Simulation summary

Formula & Symmetry & System & Functional & Result & observed \\
\hline
rock-salt aluminum monophosphide & - & - & revPBE+D3(BJ) & near-Fermi-level density of states (DOS, window half-width ≈ 0.2 eV) 0.301 states/eV per atom; avg. Fermi velocity vF 6.632 10⁵ m/s; G_Hill 63.99 GPa; modulus of elasticity (Hill average) 162.4 GPa; elastic stiffness c11 243.1 GPa; elastic stiffness c12 54.47 GPa & - \\
AgAlSeTe & Cc & (001) biaxial strain, ε = -3.6% & HSE06@PBE & calculated direct gap Eg,dir 2.000 eV & - \\
GeScSbSe4 & I-4m2 & +2.4% uniaxial strain along [001], other dimensions held & GGA-PBEsol & ⟨dNN⟩ 2.737 Å; shortest bond length from Ge to its first coordination sphere 2.777 Å; d_max from Ge to its first coordination shell 2.918 Å & - \\
CsCl-type potassium iodide & - & - & GW (G0W0@PBE) & calculated direct gap Eg,dir 5.477 eV & KI (Fm-3m): band gap 6.3 eV (direct) \\